DFT results

With DFT (LDA), we obtain for Ti3GaO(110) [Cmcm] (5.9 Å thick) an average DOS within approximately ±0.2 eV of the Fermi level of 1.032 states/eV per atom. Calculations on Ba2Pt3Zn6(10-10) [P-62m] (6.8 Å thick) with r2SCAN+SOC yield an average DOS within approximately ±0.2 eV of the Fermi level of 0.392 states/eV per atom. With DFT (r2SCAN), we obtain for Y3C [R-3m] an average DOS within approximately ±0.2 eV of the Fermi level of 1.099 states/eV per atom and a mean Fermi velocity ⟨v_F⟩ of 1.785 10⁵ m/s. Calculations on the (100) surface of YFe2BSi [I4mm] (7.4 Å film) with hybrid DFT (HSE06) yield an average DOS within approximately ±0.2 eV of the Fermi level of 0.346 states/eV per atom, a spin polarisation in the vicinity of the Fermi level of 28.58 % and a largest atomic spin magnetic moment of 2.886 Bohr magnetons. With DFT (r2SCAN), we obtain for Mn4CuS8(001) [F-43m] (13.8 Å thick) (remark: not the ground state) an average DOS within approximately ±0.2 eV of the Fermi level of 0.265 states/eV per atom, a spin polarisation in the vicinity of the Fermi level of 88.11 % and a largest atomic spin magnetic moment of 3.551 Bohr magnetons. Calculations on Fe2Al(100) [I4/mmm] (5.7 Å thick) with r2SCAN+rVV10 yield an average DOS within approximately ±0.2 eV of the Fermi level of 0.455 states/eV per atom, a spin polarisation in the vicinity of the Fermi level of -19.81 % and a largest atomic spin magnetic moment of 2.951 Bohr magnetons. With r2SCAN+SOC, we obtain for ZrAu(101) [P4/nmm] (12.2 Å thick) an average DOS within approximately ±0.2 eV of the Fermi level of 0.696 states/eV per atom. With DFT-PBEsol, we obtain for the (100) surface of ZrPS [P4/nmm] (8.9 Å film) an average DOS within approximately ±0.2 eV of the Fermi level of 0.584 states/eV per atom. Calculations on CuSn4(100) [P4/nbm] (9.4 Å thick) with hybrid DFT (HSE06) yield an average DOS within approximately ±0.2 eV of the Fermi level of 0.400 states/eV per atom. With DFT (r2SCAN), we obtain for ScFeGe(100) [I4/mmm] (7.8 Å thick) an average DOS within approximately ±0.2 eV of the Fermi level of 0.810 states/eV per atom, a spin polarisation in the vicinity of the Fermi level of -12.78 % and a largest atomic spin magnetic moment of 2.485 Bohr magnetons. Calculations on RhNiAl2 [Fm-3m] with DFT-PBEsol yield an average DOS within approximately ±0.2 eV of the Fermi level of 0.599 states/eV per atom and a mean Fermi velocity ⟨v_F⟩ of 4.930 10⁵ m/s. With TM, we obtain for YRh2Sn(100) [I4/mmm] (11.1 Å thick) an average DOS within approximately ±0.2 eV of the Fermi level of 0.425 states/eV per atom. With hybrid DFT (HSE06), we obtain for the (010) surface of Zr3MoC2N2 [Cm] (4.8 Å film) an average DOS within approximately ±0.2 eV of the Fermi level of 0.253 states/eV per atom. Calculations on Mo3Al8(100) [C2/m] (9.0 Å thick) with DFT (LDA) yield an average DOS within approximately ±0.2 eV of the Fermi level of 0.603 states/eV per atom. Calculations on a (11-20) thin film of IrRhNi2Al4 (~8 Å thick ({110} of the parent cubic lattice)) with hybrid DFT (HSE06) yield an average DOS within approximately ±0.2 eV of the Fermi level of 0.262 states/eV per atom. With DFT (r2SCAN), we obtain for Mo2RhNi [Pmmm] an average DOS within approximately ±0.2 eV of the Fermi level of 0.735 states/eV per atom and a mean Fermi velocity ⟨v_F⟩ of 3.627 10⁵ m/s.